HSE06 gives a gallium–arsenic defect pair (Ga_Si–As_Si) in α-quartz silicon(IV) oxide (most stable geometry for each charge state) (remark: the pair may not be bound; its two charges lie on unlike sites or axes; not checked against measurements) a transition level above the valence band top at a hydrostatic volume change of -1.5% (0/-2) of 5.435 eV, a transition level above the valence band top at a hydrostatic volume change of +1.5% (0/-2) of 5.372 eV, a transition level above the valence band top at -2% biaxial strain in the (001) plane (0/-2) of 5.452 eV, a transition level above the valence band top at +2% biaxial strain in the (001) plane (0/-2) of 5.349 eV, a transition level above the valence band top at -1% strain under uniaxial stress along [100] in the most favourable orientation (0/-2) of 5.415 eV and a transition level above the valence band top at +1% strain under uniaxial stress along [100] in the most favourable orientation (0/-2) of 5.385 eV.
HSE06 predicts that Al on Zr's site next to W on Hf's site in HfZrO4 [Pc] (an ordered alloy, in its lowest form at each charge) (remark: the supercell may bias an open shell's anisotropy; its two charges lie on unlike sites or axes; not checked against measurements) has a transition level above the valence band top at a hydrostatic volume change of -1.5% (0/-1) of 3.847 eV, a transition level above the valence band top at a hydrostatic volume change of +1.5% (0/-1) of 3.709 eV, a transition level above the valence band top at -2% biaxial strain in the (001) plane (0/-1) of 3.941 eV, a transition level above the valence band top at -1% strain under uniaxial stress along [100] (0/-1) of 3.794 eV and a transition level above the valence band top at +1% strain under uniaxial stress along [100] (0/-1) of 3.750 eV.
HSE06 predicts that a silicon–bismuth defect pair (Si_i–Bi_Si) in diamond cubic elemental silicon (most stable geometry for each charge state) has a transition level above the valence band top at a hydrostatic volume change of -1.5% (0/-1) of 0.861 eV, a transition level above the valence band top at a hydrostatic volume change of +1.5% (0/-1) of 0.901 eV, a transition level above the valence band top at -2% biaxial strain in the (001) plane in the most favourable orientation (0/-1) of 0.656 eV, a transition level above the valence band top at +2% biaxial strain in the (001) plane in the most favourable orientation (0/-1) of 0.684 eV, a transition level above the valence band top at -1% strain under uniaxial stress along [110] in the most favourable orientation (0/-1) of 0.775 eV and a transition level above the valence band top at +1% strain under uniaxial stress along [110] in the most favourable orientation (0/-1) of 0.845 eV.
HSE06 gives niobium substituting for gallium (Nb_Ga) in zinc blende gallium monoarsenide [F-43m] (most stable geometry for each charge state) a transition level above the valence band top at a hydrostatic volume change of -1.5% (+1/0) of 0.266 eV, a transition level above the valence band top at a hydrostatic volume change of +1.5% (+1/0) of 0.274 eV, a transition level above the valence band top at -2% biaxial strain in the (001) plane in the most favourable orientation (+1/0) of 0.230 eV, a transition level above the valence band top at +2% biaxial strain in the (001) plane in the most favourable orientation (+1/0) of 0.167 eV, a transition level above the valence band top at -1% strain under uniaxial stress along [110] in the most favourable orientation (+1/0) of 0.221 eV and a transition level above the valence band top at +1% strain under uniaxial stress along [110] in the most favourable orientation (+1/0) of 0.244 eV.
HSE06 gives a tungsten–lanthanum defect pair (W_Hf–La_Hf) in m-hafnium(IV) oxide (most stable geometry for each charge state) (remark: the supercell may bias an open shell's anisotropy; not checked against measurements) a transition level above the valence band top at a hydrostatic volume change of -1.5% (+1/0) of 3.112 eV, a transition level above the valence band top at a hydrostatic volume change of +1.5% (+1/0) of 3.123 eV, a transition level above the valence band top at +2% biaxial strain in the (001) plane (+1/0) of 3.089 eV, a transition level above the valence band top at -1% strain under uniaxial stress along [100] (+1/0) of 3.136 eV and a transition level above the valence band top at +1% strain under uniaxial stress along [100] (+1/0) of 3.074 eV.
HSE06 predicts that As on B's site next to Be on B's site in cubic BAs [F-43m] (in its lowest form at each charge) (remark: not checked against measurements) has a transition level above the valence band top at a hydrostatic volume change of -1.5% (+1/0) of 1.211 eV, a transition level above the valence band top at a hydrostatic volume change of +1.5% (+1/0) of 1.191 eV, a transition level above the valence band top at -2% biaxial strain in the (001) plane in the most favourable orientation (+1/0) of 1.084 eV, a transition level above the valence band top at +2% biaxial strain in the (001) plane in the most favourable orientation (+1/0) of 0.957 eV, a transition level above the valence band top at -1% strain under uniaxial stress along [110] in the most favourable orientation (+1/0) of 1.119 eV and a transition level above the valence band top at +1% strain under uniaxial stress along [110] in the most favourable orientation (+1/0) of 1.125 eV.
HSE06 gives a hafnium–calcium defect pair (Hf_Al–Ca_La) in rhombohedral lanthanum aluminium oxide [R-3c] (most stable geometry for each charge state) (remark: rough, as the host's stress is far from linear; the supercell may bias an open shell's anisotropy; depends on the cell's size; not checked against measurements) a transition level above the valence band top at a hydrostatic volume change of -1.5% (+1/0) of 0.192 eV, a transition level above the valence band top at a hydrostatic volume change of +1.5% (+1/0) of 0.231 eV and a transition level above the valence band top at -1% strain under uniaxial stress along [100] in the most favourable orientation (+1/0) of 0.087 eV.
HSE06 predicts that a nitrogen–nitrogen defect pair (N_O–N_O) in zircon-type hafnium(IV) silicate (most stable geometry for each charge state) (remark: the pair may not be bound; its two charges lie on unlike sites or axes; not checked against measurements) has a transition level above the valence band top at a hydrostatic volume change of -1.5% (0/-2) of 3.511 eV, a transition level above the valence band top at a hydrostatic volume change of +1.5% (0/-2) of 3.391 eV, a transition level above the valence band top at -2% biaxial strain in the (001) plane (0/-2) of 3.592 eV, a transition level above the valence band top at +2% biaxial strain in the (001) plane (0/-2) of 3.321 eV, a transition level above the valence band top at -1% strain under uniaxial stress along [100] in the most favourable orientation (0/-2) of 3.495 eV and a transition level above the valence band top at +1% strain under uniaxial stress along [100] in the most favourable orientation (0/-2) of 3.430 eV.
HSE06 predicts that a nitrogen–molybdenum defect pair (N_O–Mo_In) in bixbyite diindium trioxide (most stable geometry for each charge state) (remark: the supercell may bias an open shell's anisotropy; its two charges lie on unlike sites or axes; not checked against measurements) has a transition level above the valence band top at a hydrostatic volume change of -1.5% (+2/+1) of 2.215 eV, a transition level above the valence band top at a hydrostatic volume change of +1.5% (+2/+1) of 2.289 eV, a transition level above the valence band top at -2% biaxial strain in the (001) plane in the most favourable orientation (+2/+1) of 2.170 eV, a transition level above the valence band top at +2% biaxial strain in the (001) plane in the most favourable orientation (+2/+1) of 2.283 eV, a transition level above the valence band top at -1% strain under uniaxial stress along [110] in the most favourable orientation (+2/+1) of 2.250 eV and a transition level above the valence band top at +1% strain under uniaxial stress along [110] in the most favourable orientation (+2/+1) of 2.279 eV.
HSE06 gives a fluorine–aluminum defect pair (F_O–Al_Mg) in rock salt magnesium monoxide (most stable geometry for each charge state) (remark: the pair may not be bound; not checked against measurements) a transition level above the valence band top at a hydrostatic volume change of -1.5% (+2/0) of 5.990 eV, a transition level above the valence band top at a hydrostatic volume change of +1.5% (+2/0) of 5.848 eV, a transition level above the valence band top at -2% biaxial strain in the (001) plane in the most favourable orientation (+2/0) of 5.893 eV, a transition level above the valence band top at +2% biaxial strain in the (001) plane in the most favourable orientation (+2/0) of 5.717 eV, a transition level above the valence band top at -1% strain under uniaxial stress along [110] in the most favourable orientation (+2/0) of 5.895 eV and a transition level above the valence band top at +1% strain under uniaxial stress along [110] in the most favourable orientation (+2/0) of 5.815 eV.
HSE06 predicts that a fluorine–fluorine defect pair (F_O–F_O) in Si2N2O (disilicon dinitride oxide) [Cmc2_1] (most stable geometry for each charge state) (remark: the pair may not be bound; its two charges lie on unlike sites or axes; not checked against measurements) has a transition level above the valence band top at a hydrostatic volume change of -1.5% (+2/0) of 3.276 eV, a transition level above the valence band top at a hydrostatic volume change of +1.5% (+2/0) of 3.324 eV, a transition level above the valence band top at -2% biaxial strain in the (001) plane (+2/0) of 3.249 eV, a transition level above the valence band top at +2% biaxial strain in the (001) plane (+2/0) of 3.430 eV, a transition level above the valence band top at -1% strain under uniaxial stress along [100] (+2/0) of 3.272 eV and a transition level above the valence band top at +1% strain under uniaxial stress along [100] (+2/0) of 3.311 eV.
HSE06 gives iron substituting for aluminum (Fe_Al) in B3 aluminium arsenide (most stable geometry for each charge state) (remark: a doubtful electronic state; not checked against measurements) a transition level above the valence band top at a hydrostatic volume change of -1.5% (0/-1) of 0.827 eV, a transition level above the valence band top at a hydrostatic volume change of +1.5% (0/-1) of 0.792 eV, a transition level above the valence band top at -2% biaxial strain in the (001) plane (0/-1) of 0.744 eV, a transition level above the valence band top at +2% biaxial strain in the (001) plane (0/-1) of 0.648 eV, a transition level above the valence band top at -1% strain under uniaxial stress along [110] (0/-1) of 0.758 eV and a transition level above the valence band top at +1% strain under uniaxial stress along [110] (0/-1) of 0.772 eV.